Simulation summary

LDA predicts that cubic LaPdSb (F$\bar{4}$3m) has a bulk modulus of 94 GPa.

PET-OMat-S (machine-learned potential) gives rhombohedral Ba$_2$CoGa (R3m) (under uniaxial strain of +1% in the [11$\bar{2}$0] direction) (remark: without LO-TO splitting) a highest zone-center phonon of 177 cm⁻¹.

r²SCAN+D3(BJ) predicts that trigonal HfPtS$_3$Se (P3m1) has a density of 7.092 g/cm³, a mean distance to the nearest neighbour of 2.487 Å and a mean distance from Hf to its 6 nearest neighbours of 2.539 Å.

HSE06 predicts that Ta2SiP (P4mm) has a volume of 15 Å³ per atom.

MS2 predicts that orthorhombic TaZr$_2$TiN$_4$ (Pmm2) (in the unit cell of HfZr$_2$TiN$_4$) has a theoretical band gap of 0.0 eV.

r²SCAN-L predicts that cubic Ba$_3$RaF$_8$ (Pm$\bar{3}$m) has a hole mass (harmonic mean over directions) of 3.166 m_e and an energy of mixing from RaF2 and BaF2 in the Fm-3m structure of 2.844 meV/atom.

r²SCAN predicts that monoclinic NaScSTe (Cc) has an electron effective mass of 0.75 electron masses.

PBEsol predicts that monoclinic ordered Ba$_{1.5}$Sr$_{0.5}$Ag$_2$Te$_3$ (Cm) has a lowest optical phonon at the zone centre (negative if imaginary) of 30.83 cm⁻¹.

MACE-MPA-0 (machine-learned potential) predicts that SrFe2C2 (I4/mmm) has a bulk modulus of 127 GPa.

PBEsol+D4 predicts that Ga3BN4 (P-43m) has a highest zone-centre vibration of the computed cell of 742.7 cm⁻¹ and an energy of mixing from GaN and BN in the F-43m structure of 188.8 meV/atom.

PBEsol gives BaSrCdP2 (Cmc21) a bulk modulus of 46 GPa.

r²SCAN gives monoclinic ordered Cs$_{1.5}$K$_{0.5}$AuP (Pm) (remark: doubtful) a mean electronic relative permittivity of 6.235 and a long-wavelength refractive index (mean over directions) of 2.497.

SevenNet-0 (machine-learned potential) gives CaRhO6Br (P312) a shear modulus (Hill average) of 33.18 GPa, a Young's modulus (Hill average) of 87.27 GPa, an elastic constant C11 of 164.4 GPa, an elastic constant C12 of 86.95 GPa, an elastic constant C13 of 44.28 GPa and an elastic constant C33 of 86.53 GPa.

HISS gives Ru2Ga3 (I4/mmm) (+1.5% uniaxial strain along [100], other dimensions held) a theoretical band gap of 0.0 eV.

r²SCAN predicts that hexagonal KTaO$_2$ (P6$_3$/mmc) has a density of 8.351 g/cm³, a mean distance to the nearest neighbour of 2.267 Å, a lattice constant a of 2.992 Å, a lattice constant c of 12.93 Å and a mean distance from the K site to its 6 nearest neighbours of 2.599 Å.

r²SCAN gives orthorhombic ordered Cs$_{0.5}$K$_{0.5}$Na$_{0.25}$Li$_{0.75}$Te (Fmm2) a hole mass (harmonic mean over directions) of 0.890 m_e, a highest zone-centre vibration of the computed cell of 304.9 cm⁻¹ and an energy of mixing from CsKNa2Te2 and CsKLi2Te2 in the P4mm structure of 9.209 meV/atom.